Calculated properties

At the DD-PBE0 on HSE06 geometries level, Fe substituting for Ge in argutite (GeO₂) (charge -1, spin 5/2, about D2h symmetry, nucleus: Ge with 6 O at 1.84 to 1.93 Å, 2.87 Å from the atom with the most spin, mean of 2 alike) shows a nuclear quadrupole coupling constant CQ of ⁷³Ge of -25.0 MHz and an atomic spin population (Voronoi partitioning) of 0.003 electrons.

According to rev-vdW-DF2, CH3OH adsorbed on Rh(211) precovered with 1.7 (Cp) per nm² (1.78 nm² cell) (remark: the search may have missed a lower arrangement of the layer) has a shortest adsorbate-to-substrate O–Rh bond distance of 2.34 Å, a d_C–H of the adsorbed species of 1.10 Å, a d_C–O of the adsorbed species of 1.44 Å and a d_O–H of the adsorbed species of 0.99 Å.